First-principles data

Compound; Symmetry; Theory; Result
trigonal FeBPO4(OH)2; #154; r2SCAN+U; "density of states effective mass for electrons 6.3 mₑ; effective density of states for electrons at T = 300 K 4e+20 cm^-3; gap to the next-higher conduction band in the same spin channel 0.00 eV; exchange splitting between the conduction band minima of the two spin channels 0.65 eV; effective mass (holes) 16 mₑ; valence-band density-of-states effective mass 11 mₑ"
RbScGeS4; P21/m; r2SCAN+rVV10 shifted to the HSE06 gap; "n(0) 2.25; electronic contribution to the dielectric constant 5.08; refractive index at 589 nm 2.37; birefringence in the long-wavelength limit 0.137; birefringence Δn at 589 nm 0.176; threshold energy for direct absorption of 1 per micrometer 3.10 eV"
tetragonal CoPd4Cu; #123; DFT-r2SCAN; "resistivity × MFP, worst axis 15.9 ×10⁻¹⁶ Ω m²; charge-current spin polarization Pj 25 %"
tetragonal Mg5Zn4Sn; #123; DFT-r2SCAN; heat of formation -0.06 eV per atom
trigonal BaFePuO6; #163; r2SCAN+U; "calculated direct band gap 1.74 eV; calculated Eg (with SOC) 1.43 eV"
monoclinic WMo2O8; #12; r2SCAN+U+rVV10; "electron mass parallel to the b-axis 1.5 mₑ; electron effective mass at 42° from the normal to the ab plane 2.6 mₑ; electron effective mass in a direction tilted 42 degrees from the a axis 9.9 mₑ"
rhombohedral Sr3Th3UN8; #166; DFT-HSE06; calculated band-gap energy 2.34 eV
tetragonal YTi4Ir5; #123; DFT-r2SCAN; "wavelength of the dip in reflectivity 560 nm; dip reflectivity R_dip 48 %"